NaIBr$_{3}$ in P-1, S replacing Br (3-fold site), substituted fraction x = 1/18; r2SCAN (remark: doubtful: it includes the strain energy of another functional's geometry); substitution energy: 1.6 eV